otherwise Cl-terminated Si(001)-(2×1), reaction Si3H8(g) → Si3H7* + H* (dissociative adsorption) at the two atoms of one dimer (bare Si and bare Si), cell area 2.36 nm²; transition-state theory on r2SCAN+rVV10 (remark: this method missed its lab check on barriers); log10 of the number of barrier crossings per second per free site from the gas at 1 Torr and 400 °C: 3.3; log10 of the number of barrier crossings per second per free site from the gas at 1 Torr and 600 °C: 2.6; log10 of the number of barrier crossings per second per free site from the gas at 1 Torr and 800 °C: 2.3; log10 of the number of barrier crossings per second per free site from the gas at 1 Torr and 1000 °C: 2.0; log10 of the rate constant (s⁻¹) for reaction from the adsorbed state at 400 °C: 10.5; log10 of the rate constant (s⁻¹) for reaction from the adsorbed state at 600 °C: 10.9